DFT results

When NiV4Nb in F-43m, no. 216 is calculated with r2SCAN meta-GGA, the density is 7.040 g/cm³, the mean distance to the nearest neighbour is 2.582 Å, the lattice constant a is 6.947 Å and the mean distance from the Ni site to its 16 nearest neighbours is 2.914 Å. When ZnAu2Sc3 in P4/mmm, no. 123 is calculated with DFT (PBEsol), the density is 8.854 g/cm³, the mean distance to the nearest neighbour is 2.880 Å, the lattice constant a is 3.349 Å, the lattice constant c is 9.933 Å and the mean distance from the Zn site to its 14 nearest neighbours is 3.059 Å. When AlGa3NAs3 in P3m1, no. 156 is calculated with r2SCAN meta-GGA, the density is 4.961 g/cm³, the mean distance to the nearest neighbour is 2.264 Å, the lattice constant a is 3.823 Å, the lattice constant c is 12.56 Å and the mean distance from the N site to its 4 nearest neighbours is 2.184 Å. When In4Al2SbPAs4 in Cm, no. 8 is calculated with HSE06 hybrid DFT, the density is 4.950 g/cm³, the mean distance to the nearest neighbour is 2.516 Å, the lattice constant a is 7.353 Å, the lattice constant b is 12.71 Å, the lattice constant c is 7.351 Å and the β of the conventional cell is 109.5 °.